DFT results

| formula | symmetry | case | functional | mean distance to the nearest neighbour [Å] | distance between the film's outermost nuclei [Å] | shortest distance between two atoms [Å] |
|---|---|---|---|---|---|---|
| (11$\bar{2}$0) trigonal Mg$_{3}$P$_{2}$ surface | P$\bar{3}$m1, No. 164 | 10.3 Å film | DFT (PBEsol) | 2.553 | 8.478 | 2.499 |
| (100) orthorhombic HfTi$_{3}$ surface | Imm2, No. 44 | 7.5 Å film | DFT (PBEsol) | 2.780 | 5.892 | 2.745 |